First-principles data

| formula | case | method | result |
|---|---|---|---|
| the first intermediate in the aqueous cleavage of the Si-Si bond of Si(NH2)3-SiH3 (a cluster model of silicon-rich nitride) by water | 3 further explicit waters, in pure water, associative path; at this point: adduct | B3LYP-D4/C-PCM | interatomic distance r(Si-Si) for the bond to the departing group 2.359 Å; interatomic distance between Si and O in the new bond 1.762 Å; entering group–reaction centre–leaving group bond angle 95 degrees |
| the second transition state in the aqueous cleavage of the Si-Si bond of Si(OH)3-Si(SiH3)2GeH3 (a cluster model of SiGe) by OH⁻ | 3 further explicit waters, etchant at 1 mol/L, associative path; at this point: Si-Si breaks | B3LYP-D4/C-PCM | interatomic distance r(Si-Si) for the bond to the departing group 2.929 Å; imaginary-mode frequency νi (magnitude) 89 cm⁻¹ |
| second transition state in the aqueous cleavage of the Si-Si bond of SiH2F-SiH3 (a cluster model of silicon) by HF with H3O⁺ | 3 further explicit waters, etchant at 1 mol/L, its parts already together, associative path; at this point: Si-Si breaks and H transfer | B3LYP-D4/C-PCM | interatomic distance r(Si-Si) for the bond to the departing group 2.856 Å; imaginary-mode frequency νi (magnitude) 119 cm⁻¹ |
| fourth intermediate in the aqueous oxidation of the Si-Si bond of SiF3-SiF3 (a cluster model of silicon) by H2O2 | 3 further explicit waters, etchant at 1 mol/L, multistep oxidation; at this point: adduct | B3LYP-D4/C-PCM | interatomic distance r(Si-Si) for the bond to the departing group 2.368 Å |